{"compound": "LaZn3N3", "space_group": "P6_3/mmc, No. 194", "method": "HSE06", "magnetization M [Bohr magnetons per atom]": 0.0}
{"compound": "Y2ScBC3", "space_group": "Cmcm", "method": "r2SCAN", "magnetization M [Bohr magnetons per atom]": 0.0}
{"compound": "TaCo3B2", "space_group": "R-3m", "method": "r2SCAN", "magnetization M [Bohr magnetons per atom]": 0.0}
{"compound": "KPd3Si", "space_group": "Pm-3m, No. 221", "method": "PBE", "magnetization M [Bohr magnetons per atom]": 0.0}
{"compound": "GdIr3B2", "space_group": "P6/mmm, No. 191", "method": "r2SCAN", "remark": "the magnetic order is undecided", "magnetization M [Bohr magnetons per atom]": 1.2}
{"compound": "antimony(V) fluoride (SbF5)", "space_group": "C2/m, No. 12", "method": "r²SCAN+D4", "magnetization M [Bohr magnetons per atom]": 0.0}
{"compound": "Cs2CrSnCl6", "space_group": "I4/mmm, No. 139", "method": "r²SCAN+U", "magnetization M [Bohr magnetons per atom]": 0.0}
{"compound": "NaV4O10", "space_group": "P2_1/c, No. 14", "method": "r²SCAN+U", "remark": "the magnetic order is undecided", "magnetization M [Bohr magnetons per atom]": 0.1}
{"compound": "Cs10Cu2Te2Se5", "space_group": "P-3m1, No. 164", "method": "PBE", "magnetization M [Bohr magnetons per atom]": 0.0}
{"compound": "FeV2O4", "space_group": "Fd-3m", "method": "r²SCAN+U", "magnetization M [Bohr magnetons per atom]": 0.0, "experimental value": "saturation moment per atom = 0.279 μB (spinel)"}
{"compound": "YPb", "space_group": "I4_1/amd, No. 141", "method": "r2SCAN", "magnetization M [Bohr magnetons per atom]": 0.0}
{"compound": "BaRhO3", "space_group": "Pm-3m", "method": "r2SCAN", "magnetization M [Bohr magnetons per atom]": 0.3}
{"compound": "spinel LiRh2O4", "method": "r2SCAN", "magnetization M [Bohr magnetons per atom]": 0.1}
{"compound": "LuScSi2O7", "space_group": "C2, No. 5", "method": "r2SCAN", "magnetization M [Bohr magnetons per atom]": 0.0}
{"compound": "PdRh2TiTe6", "space_group": "P-31c, No. 163", "method": "r2SCAN", "magnetization M [Bohr magnetons per atom]": 0.1}
{"compound": "Mn5Si3", "space_group": "P6_3/mcm, No. 193", "method": "PBE", "magnetization M [Bohr magnetons per atom]": 0.0}
{"compound": "β-chromium oxide hydroxide", "space_group": "Pmn2_1, No. 31", "method": "PBEsol", "magnetization M [Bohr magnetons per atom]": 0.0}
{"compound": "SCl3", "space_group": "P-1, No. 2", "method": "r²SCAN+D4", "magnetization M [Bohr magnetons per atom]": 0.0}
{"compound": "LuYSc2O6", "space_group": "Pmn2_1, No. 31", "method": "r2SCAN", "magnetization M [Bohr magnetons per atom]": 0.0}
{"compound": "BaCa", "space_group": "Pm-3m", "method": "PBE", "magnetization M [Bohr magnetons per atom]": 0.0}
{"compound": "SrLu2O2F4", "space_group": "P2_1/c, No. 14", "method": "r²SCAN+rVV10", "magnetization M [Bohr magnetons per atom]": 0.0}
{"compound": "MgRu2Sb", "space_group": "Fm-3m, No. 225", "method": "r2SCAN", "magnetization M [Bohr magnetons per atom]": 0.0}
{"compound": "strontium tetraborate (SrB4O7)", "space_group": "Fmm2, No. 42", "method": "r2SCAN", "magnetization M [Bohr magnetons per atom]": 0.0}
{"compound": "Ag3BiS3", "space_group": "P-1, No. 2", "method": "r²SCAN+rVV10", "magnetization M [Bohr magnetons per atom]": 0.0}